[r²SCAN] In-Zn-O in the amorphous phase (In:Zn at. ratio 2:1), In atom (bonded to 5 O at 2.02 to 2.19 Å), defect-free, melt-quenched sample 6 (remark: such values missed their lab check, which had only other elements; a learned potential made the glass; the sign means little, as η is near 1): QCC C_Q for In-115 = 187 MHz, electric field gradient asymmetry parameter = 0.92
[HSE06 on r²SCAN geometries] In-Zn-O in the amorphous phase (In:Zn at. ratio 5:1), In atom (bonded to 5 O at 2.12 to 2.22 Å), defect-free, melt-quenched sample 4 (remark: such values missed their lab check, which had only other elements; a learned potential made the glass): QCC C_Q for In-115 = 213 MHz
[r²SCAN] amorphous In-Ga oxide (In:Ga = 3:1), In atom (bonded to 6 O; 3.58 Å from the defect) at interstitial H (charge -1; as a hydroxyl; nearest metals Ga at 2.4 Å, In at 2.6 Å, In at 2.7 Å, In at 2.8 Å and In at 2.9 Å) (remark: such values missed their lab check, which had only other elements; a learned potential made the glass; metals trap two of the electrons, and in HSE06 such forms are almost never as stable as charge +1; includes a lasting rearrangement of the glass): QCC C_Q for In-115 = 150 MHz, electric field gradient asymmetry parameter = 0.66
[r²SCAN] In-Ga-O in the amorphous phase (In:Ga at. ratio 2:1), In atom (bonded to 5 O and 1 H; to 6 O without the defect; 2.06 Å from the defect) at an O vacancy holding two H (charge 0; as two H on metals; the missing O was bonded to 1 In and 2 Ga; nearest metals Ga at 1.9 Å, Ga at 2.0 Å, In at 2.5 Å, In at 3.1 Å and In at 3.3 Å) (remark: such values missed their lab check, which had only other elements; a learned potential made the glass): QCC C_Q for In-115 = 102 MHz, electric field gradient asymmetry parameter = 0.41
[HSE06 on r²SCAN geometries] amorphous In-Ga oxide (In:Ga = 1:2), In atom (bonded to 6 O at 2.09 to 2.36 Å), defect-free, quenched sample 8 (remark: such values missed their lab check, which had only other elements; a learned potential made the glass): QCC C_Q for In-115 = -190 MHz
[r²SCAN] amorphous In-Ga-Zn-O (In:Ga:Zn = 2:3:1), In atom (bonded to 6 O at 2.07 to 2.40 Å), defect-free, melt-quenched sample 4 (remark: such values missed their lab check, which had only other elements; a learned potential made the glass): QCC C_Q for In-115 = 256 MHz, electric field gradient asymmetry parameter = 0.79
[r²SCAN] In-Ga-O in the amorphous phase (In:Ga at. ratio 1:1), In atom (bonded to 5 O; 3.84 Å from the defect) at interstitial H (charge -1; as a hydroxyl; nearest metals Ga at 2.4 Å, Ga at 2.6 Å, Ga at 2.6 Å, In at 2.7 Å and In at 3.4 Å) (remark: such values missed their lab check, which had only other elements; a learned potential made the glass; metals trap two of the electrons, and in HSE06 such forms are almost never as stable as charge +1; the sign means little, as η is near 1): QCC C_Q for In-115 = -287 MHz, electric field gradient asymmetry parameter = 0.96